r2SCAN meta-GGA gives Pt3Ge2 [Pnma] (T = 300 K) (remark: metallic, and in good metals electrons carry most of the heat; the lattice part leaves out scattering by electrons, so may be too high) a lattice thermal conductivity κL of 1.3 W/m·K, a lattice thermal conductivity without isotope scattering of 1.3 W/m·K, a lattice thermal conductivity including grain-boundary scattering (100 nm grains) of 1.1 W/m·K, a lattice thermal diffusivity of 0.51 mm²/s, a CV per unit volume of 2.48 MJ/(m³ K) and a heat-capacity-weighted anharmonic phonon linewidth as a percentage of frequency of 4.8. r2SCAN meta-GGA predicts that Nd3CuGeS7 [P63] (at 600 K) has a κL along a of 1.2 W/m·K, a κL,b of 1.2 W/m·K and a lattice thermal conductivity along [001] of 1.5 W/m·K. r2SCAN meta-GGA predicts that Gd2OSeF2 [P63/m] (T = 300 K) has a lattice thermal conductivity κL of 3.3 W/m·K, a lattice thermal conductivity without isotope scattering of 3.4 W/m·K, a lattice thermal conductivity including grain-boundary scattering (100 nm grains) of 2.4 W/m·K, a lattice thermal diffusivity of 1.5 mm²/s, a CV per unit volume of 2.21 MJ/(m³ K) and a heat-capacity-weighted anharmonic phonon linewidth as a percentage of frequency of 1.9. r2SCAN meta-GGA predicts that AgPdF6 [P-1] (T = 300 K) has a lattice thermal conductivity κL of 2.3 W/m·K, a lattice thermal conductivity without isotope scattering of 2.3 W/m·K, a lattice thermal conductivity including grain-boundary scattering (100 nm grains) of 1.9 W/m·K, a lattice thermal diffusivity of 0.87 mm²/s, a CV per unit volume of 2.60 MJ/(m³ K) and a heat-capacity-weighted anharmonic phonon linewidth as a percentage of frequency of 3.6.